Simulation summary

compound	system	theory	remark	TS energy shift, covered minus clean surface, gas-referenced [eV]
reaction CH3OH* → CH3* + OH* on Ru(0001) precovered with 1.3 dmpd per nm²	1.59 nm² cell, dmpd: 2,4-dimethylpentadienyl	rev-vdW-DF2	this method missed its lab check on clean surfaces' barriers; a structure isn't fully relaxed; the clean surface's cell may differ in width	0.06